DFT results

Li2PbSnO4 [P-6m2] by MACE-MPA-0 (machine-learned potential) -> elastic constant C44 35.57 GPa, Poisson's ratio (Hill average) 0.386
MgIn2SnN4 [I-42m] by PET-OMat-S (machine-learned potential) -> elastic constant C44 86.07 GPa, Poisson's ratio (Hill average) 0.285, longitudinal speed of sound in a polycrystal 5.815 km/s, transverse speed of sound in a polycrystal 3.190 km/s, elastic Debye temperature 427.2 K
Zn2In2S2Se3 [P-3m1] by PET-MAD-S 1.6+D3(BJ) (machine-learned potential) -> elastic constant C44 9.82 GPa, Poisson's ratio (Hill average) 0.330
Sr3HfTiMnO9 [P3m1] by MACE-MPA-0 (machine-learned potential) -> elastic constant C44 91.80 GPa, Poisson's ratio (Hill average) 0.247, longitudinal speed of sound in a polycrystal 6.683 km/s, transverse speed of sound in a polycrystal 3.874 km/s, elastic Debye temperature 550.2 K
Sc4PtAg3 [P4/mmm] by PET-OMAD-S (machine-learned potential) -> elastic constant C44 53.51 GPa, Poisson's ratio (Hill average) 0.332, longitudinal speed of sound in a polycrystal 4.309 km/s, transverse speed of sound in a polycrystal 2.161 km/s, elastic Debye temperature 271.5 K
Ca2ScAg4Ge3 [P-4m2], keeping the Ca2ScPd4Ge3 lattice by MACE-MPA-0 (machine-learned potential) -> elastic constant C44 14.20 GPa, Poisson's ratio (Hill average) 0.404, longitudinal speed of sound in a polycrystal 4.358 km/s, transverse speed of sound in a polycrystal 1.752 km/s, elastic Debye temperature 218.7 K
CoNi2Ge [P4/mmm] by r2SCAN+rVV10 (remark: doubtful) -> elastic constant C44 108.0 GPa, orbital moment of the most magnetic element 0.065 μB, Poisson's ratio (Hill average) 0.314, longitudinal speed of sound in a polycrystal 5.835 km/s, transverse speed of sound in a polycrystal 3.038 km/s, elastic Debye temperature 451.8 K
PbGeSO6 [P312] by MACE-MPA-0 (machine-learned potential) -> elastic constant C44 40.01 GPa, Poisson's ratio (Hill average) 0.294, longitudinal speed of sound in a polycrystal 5.594 km/s, transverse speed of sound in a polycrystal 3.020 km/s, elastic Debye temperature 434.5 K
Ta5W4Mo [P4/mmm] by PET-OMat-S (machine-learned potential) -> elastic constant C44 56.31 GPa, Poisson's ratio (Hill average) 0.373, longitudinal speed of sound in a polycrystal 4.348 km/s, transverse speed of sound in a polycrystal 1.957 km/s, elastic Debye temperature 255.4 K
La2Y4Li5Au [I4/mmm] by SevenNet-l3i5 (machine-learned potential) -> elastic constant C44 13.57 GPa, Poisson's ratio (Hill average) 0.349, longitudinal speed of sound in a polycrystal 3.284 km/s, transverse speed of sound in a polycrystal 1.583 km/s, elastic Debye temperature 178.1 K
YInCO [P63mc] by SevenNet-l3i5 (machine-learned potential) -> elastic constant C44 38.21 GPa, Poisson's ratio (Hill average) 0.304, longitudinal speed of sound in a polycrystal 5.405 km/s, transverse speed of sound in a polycrystal 2.869 km/s, elastic Debye temperature 379.9 K
Nb5Mn4Ru [P4/mmm] by SevenNet-0 (machine-learned potential) -> elastic constant C44 25.36 GPa, Poisson's ratio (Hill average) 0.419, longitudinal speed of sound in a polycrystal 5.570 km/s, transverse speed of sound in a polycrystal 2.075 km/s, elastic Debye temperature 285.9 K